First-principles data

| Crystal | Space group | System | Method | Remark | Result |
|---|---|---|---|---|---|
| (1 0 0) VZnAgO4 surface | I-4, No. 82 | 10.1 Å thin film | PBEsol+U | doubtful: it includes the strain energy of another functional's geometry | surface energy per unit area 0.55 J/m^2 |
| Ni6Pt6TiHf3 | Fmm2, No. 42 | - | MACE-MPA-0 (machine-learned potential) | - | incompressibility 217 GPa |
| NiWTi2 | Fm-3m, No. 225 | neutral titanium-on-nickel antisite, calculated in a cell of 32 atoms | DFT-HSE06 | - | electronic density of states near the Fermi level (within about 0.4 eV) 0.477 states/eV per atom |
| V3S4 | P63/m, No. 176 | fluorine replacing sulfur (6-fold site), 1 in every 16 substituted | r²SCAN+D3(BJ) | - | electronic density of states near the Fermi level (within about 0.4 eV) 0.490 states/eV per atom |